Computed values

formula  space group  method  volume [Å^3/atom]
Sn<sub>4</sub>In<sub>3</sub>Sc<sub>3</sub>  #65  r2SCAN meta-GGA  23.3